DFT (PBEsol) run on Y2AuCuSi2(11-20) in P-6m2, hexagonal, 6.3 Å slab finished: work function = 4.28 eV
DFT (PBEsol) run on MgLaCu2, (10-10)-cut slab, slab thickness of about 8 Å finished: work function = 3.11 eV
DFT (PBEsol) run on MnFe3(110) in P4/mmm, tetragonal, 7.8 Å slab finished: work function = 4.96 eV
DFT (PBEsol) run on Ba2As in I4/mmm, (100) surface, 4.9 Å film finished: work function = 2.12 eV
DFT (PBEsol) run on Sc4SiPS2(100) in I-4m2, tetragonal, 7.9 Å slab finished: work function = 3.67 eV
HSE06 hybrid DFT run on RuRh2Pt6 in C2/m, (010) surface, 7.7 Å film finished: work function = 5.52 eV
r2SCAN meta-GGA run on Ta4MoCr(110) in P4/mmm, tetragonal, 8.9 Å slab finished: work function = 4.71 eV
r2SCAN+SOC run on Nb2Ru(10-10) in P-3m1, trigonal, 3.9 Å slab finished: work function = 3.95 eV
r2SCAN meta-GGA run on Pt8Al, (100)-cut slab, ~8 Å thick ({110} of the parent cubic lattice) finished: work function = 5.22 eV
r2SCAN-L run on WMoS4, V substituting for Mo in a sheet, 1 in 6 finished: work function = 5.80 eV
HSE06 hybrid DFT run on Sc6Au5Ga in Cmmm, (010) surface, 21.4 Å film finished: work function = 3.81 eV
DFT (PBEsol) run on TaW2Mo2(0001) in R-3m, rhombohedral, 13.7 Å slab finished: work function = 4.11 eV
DFT (PBEsol) run on Co3PtNi2(001) in I4_1/amd, tetragonal, 5.3 Å slab finished: work function = 4.84 eV
r2SCAN+rVV10 run on Pt6Ni5P(001) in Immm, orthorhombic, 11.5 Å slab finished: work function = 5.31 eV
HSE12s+SOC run on Ta3Ru2Al(110) in P4/mmm, tetragonal, 6.3 Å slab finished: work function = 4.63 eV
HSE06 hybrid DFT run on Sc3SiSe, (100)-cut slab, ≈15-Å-thick layer, indices in the ordered crystal's lattice basis finished: work function = 2.97 eV
r2SCAN meta-GGA run on PtNi2Cu5(100) in I4/mmm, tetragonal, 5.4 Å slab finished: work function = 4.87 eV
SG4 run on Ti3GaO in Cmcm, (110) surface, 8.9 Å film finished: work function = 3.47 eV
DFT (PBEsol) run on Ti4NbCN4 in I4/mmm, (110) surface, 8.5 Å film finished: work function = 3.09 eV
DFT (PBEsol) run on Hf2Sn, (001) film, about 14 Å thick, with Ti for the outermost Hf finished: work function = 3.39 eV
r2SCAN meta-GGA run on Mn2ZnO6(10-10) in P-31m, trigonal, 12.4 Å slab finished: work function = 7.46 eV
HISS run on Sc2Au2Zn3, (100)-cut slab, ≈9-Å-thick layer, indices in the ordered crystal's lattice basis finished: work function = 3.70 eV
optB86b-vdW run on CaIrPtSi2(100) in P4/nmm, tetragonal, 6.1 Å slab finished: work function = 4.26 eV
r2SCAN+SOC run on Nb2RuAl3(10-10) in P6_3/mmc, hexagonal, 8.9 Å slab finished: work function = 4.04 eV